Computed values

Calculations on orthorhombic Rh$_{4}$Cu$_{3}$NiAl$_{4}$ in Amm2 with SevenNet-l3i5 (machine-learned potential) (remark: doubtful) yield an energy of mixing from RhCuAl and RhNiAl in the Fmmm structure of 10.71 meV/atom.